alpha-cristobalite SiO2 (101) surface, single silanol coverage 4.9 /nm², reaction O-Zr(NMe2)3* + H2O → O-Zr(NMe2)2(OH)* + HNMe2 (co-reactant's ligand exchange; following O-H* + Zr(NMe2)4 → O-Zr(NMe2)3* + HNMe2; the grafted Zr is bonded to one O and one OH of the surface), A = 1.63 nm² per surface cell by r2SCAN+rVV10 (remark: other bonds change too; the starting surface has a lower form) => lower bound on the imaginary frequency of the transition state 692 cm⁻¹
Si(111), with one H on each top Si atom, etch step (*Si)SiBr3 + HF(g) + H2O(g) → *SiH + H2O(g) + SiBr3F(g) (HF breaking the last Si-Si back bond, with H2O as the proton's relay), 1.15 nm² cell by r2SCAN+rVV10 (remark: the saddle covers only a later part of the step) => lower bound on the imaginary frequency of the transition state 124 cm⁻¹
amorphous Si3N4 with 4.3 F and 4.3 NH per nm², reaction RuO4 → RuO3* + O* (with further changes of bonds, opening one of the surface's Si-N bonds), 1.16 nm² cell by r2SCAN+rVV10 (remark: an unconfirmed saddle; one patch of a glass that a learned potential made; the slab has a lower form) => lower bound on the imaginary frequency of the transition state 37 cm⁻¹